## Au1 Ga3 Ge2 La3 in #189, (101̄0) face, 12.6 Å film
N12 results
density of states within about 0.2 eV of the Fermi level: 0.477 states/eV per atom

## Cr1 Mo4 W4 in #69
vdW-DF2 results
density of states within about 0.2 eV of the Fermi level: 0.630 states/eV per atom

## Ir1 La1 P1 Rh1 Sn1 in #129
HSE06 results
remark: doubtful: it includes the strain energy of another functional's geometry
energy of formation: -1.08 eV/atom

## Al4 Ni1 Pt2 Ru1 in #139, neutral Ru_Ni defect, 32-atom cell
SOGGA results
density of states within about 0.4 eV of the Fermi level: 0.317 states/eV per atom

## Fe1 Ir1 O4 in #109, neutral V_Ir defect, 24-atom cell, from the pure elements
PBEsol results
defect formation energy: 4.28 eV

## C4 Nb1 Ta2 Ti1 in #99
PBEsol results
volume: 10.7 Å³/atom

## Hf3 S2 Se6 Ti1 in #156, neutral V_Hf defect (site 1 of 3), 48-atom cell
PBE0 results
remark: doubtful: the moment doesn't fit the electron count, so bands are partly filled on this k-mesh
calculated gap between filled and empty levels: 0.000 eV
net spin moment of the cell: 1 μB
largest spin moment on one atom: 0.295 μB

## As1 Ga3 In3 P5 in #156, neutral V_P defect (site 4 of 5), 36-atom cell
HSE06+D3(BJ) results
calculated widest gap near the Fermi level: 0.654 eV
calculated gap between filled and empty levels: 0.000 eV
net spin moment of the cell: 1 μB
largest spin moment on one atom: 0.099 μB